Computed values

revPBE run on (110)-oriented B2 LiAg surface, film thickness 6.7 Å finished: surface energy = 0.6 J m⁻²
PBEsol run on antifluorite disodium telluride, neutral Na self-interstitial (Naᵢ), 24 atoms/cell finished: largest atomic shift in the host crystal = 0.131 Å